Formula; Symmetry; Functional; Spectral reflectance R(λ) at 450 nm [%]; Spectral reflectance R(λ) at 550 nm [%]; Spectral reflectance R(λ) at 633 nm [%]; Spectral reflectance R(λ) at 650 nm [%]
SrCdBi2; No. 139; r2SCAN+rVV10; 56; 44; 41; 39
Au8Zn2Al; No. 12; r2SCAN meta-GGA; 62; 71; 75; 76
Eu2CdTl; No. 225; r2SCAN meta-GGA; 60; 57; 53; 52
Ba3ZnSi3; Imm2; r2SCAN meta-GGA; 40; 39; 37; 38
Hf2Ti3C4; No. 12; r2SCAN meta-GGA; 44; 43; 46; 47
Y2Cu3Au; No. 44; r2SCAN meta-GGA; 45; 62; 70; 70
MoIr2Pt; No. 40; r2SCAN meta-GGA; 63; 62; 60; 60
Y4GeSbSe2; No. 10; r2SCAN+rVV10; 33; 33; 35; 35
MgZn; No. 221; r2SCAN meta-GGA; 79; 76; 91; 92
Sc8GaS4; I4/m; r2SCAN meta-GGA; 42; 43; 47; 47
ZrPd2Cu; No. 59; r2SCAN meta-GGA; 52; 51; 52; 51
Ir2HfGa; No. 139; r2SCAN meta-GGA; 50; 44; 54; 56